Formula & Space group & Case & Method & Remark & Result \\
\hline
ordered Sn$_{0.5}$Si$_{0.5}$O$_2$ & C222$_1$ & H$_\text{i}^{0}$ center, periodic cell with 24 atoms & DFT (PBE) & - & total spin moment per cell 1 Bohr magnetons; largest local spin magnetic moment μ$_{spin}$ 0.348 Bohr magnetons \\
orthorhombic MgSiN2 & Pna21 & Ag substituting for Mg, 1 in 8 & HSE06+D3(BJ) & doubtful & total spin moment per cell 0.998 Bohr magnetons \\